DFT results

Crystal  Space group  System  Functional  γ_surf [J/m²]
CrB-type SrGe  Cmcm  (001) surface, 10.3 Å film  r²SCAN+SOC  0.63